Calculations on a slab model of the (110) surface of AuPd (≈10-Å-thick layer, film plane {100} in the underlying cubic frame, outermost Au exchanged for Pt) with DFT (LDA) yield a density of states within about 0.2 eV of the Fermi energy of 1.480 states/eV per atom. Calculations on Ga2InP3 (0 1 0) in Imm2 (11.8 Å thick layer) with DFT-PBEsol yield a calculated electronic band gap of 0.81 eV. Calculations on the (100) surface of W3Mo2 in C2/m (6.4 Å film) with DFT-r2SCAN yield a density of states within about 0.2 eV of the Fermi energy of 0.883 states/eV per atom. Calculations on a sheet of InGaSe3 in R3m (1 layer) with DFT (LDA) (remark: doubtful) yield an EA of 5.92 eV. With rSCAN, we obtain for the (100) surface of HfO2 in Pca21 (10.4 Å film) (remark: doubtful: it includes the strain energy of another functional's geometry) a γ_surf of 1.59 J/m². Calculations on MnV2 (0001) in P-3m1 (13.0 Å thick layer) with DFT (LDA) (remark: doubtful) yield a density of states within about 0.2 eV of the Fermi energy of 0.982 states/eV per atom. Calculations on C4Si in R-3m with PBE0 yield a calculated largest eigenvalue gap in the neighborhood of the Fermi level of 2.710 eV and a calculated energy gap between occupied and unoccupied states of 2.710 eV. With DFT (LDA), we obtain for a sheet of BiSbTe3 in C2/m (1 layer) a calculated electronic band gap of 0.78 eV. With DFT-PBEsol, we obtain for GeLi4O6Si (0 1 0) in Cm (9.5 Å thick layer) an EA of 1.89 eV. With DFT-PBEsol, we obtain for C6GePb2Si3 in P31m an electron band mass of 0.41 m₀. With DFT-PBE, we obtain for Pt4S2Se5Te in Cm a density of states within about 0.4 eV of the Fermi energy of 0.238 states/eV per atom. Calculations on As8GeK4Na4Si3 in C2 with PET-OMAD-S (machine-learned potential) yield a transverse sound velocity v_t of the polycrystalline aggregate of 1.701 km/s and an elastic-constant Debye temperature T_D of 189.4 K. With DFT-HSE06, we obtain for Pb5Se3Te2 (1 0 0) in C2/m (19.4 Å thick layer) a valence band maximum below the vacuum level of 5.03 eV. Calculations on a Br_Se center in NbS2Se2W in P-6m2 (doped with 12.5% bromine) with PBE+D3(BJ) yield a length of lattice vector a of 3.274 Å, a c of 12.43 Å, an average nearest-neighbor distance at the 3-coordinate dopant site of 2.644 Å and a change in cell volume per atom of 0.418 %. Calculations on CoFeTi2 in P4/mmm with DFT-r2SCAN yield a net magnetic moment μ of 0.24 μB/atom. Calculations on Ni4GeSi3 in Pm with DFT-r2SCAN yield a density of states within about 0.4 eV of the Fermi energy of 0.284 states/eV per atom.